{"formula": "AgAuSiTe4Zn", "sg": "I-4", "xc": "HSE06 hybrid DFT", "cell volume per atom [Å^3/atom]": 29.8}
{"formula": "LuCo2B2 (lutetium cobalt boride)", "sg": "Fddd", "xc": "SevenNet-l3i5 (machine-learned potential)", "bulk modulus [GPa]": 171}